Task: estimate the r²SCAN result for Si diffusion in Al (bulk) (remark: this method missed its lab check).
Answer: migration barrier of the Si_Al–V_Al complex 0.69 eV